r2SCAN+U+rVV10 run on BiTiO₃ (bismuth titanium oxide) (space group P1) finished: volume = 14 Å³ per atom
r2SCAN+U run on NaCaFeO2F2 (space group P4/nmm) finished: density = 3.54 g/cm³, E_compound − E_competing phases = 115 meV per atom